When SmIrSi3 [I4mm, No. 107] is calculated with r²SCAN (remark: 4f levels left out), the theoretical band gap is 0.00 eV.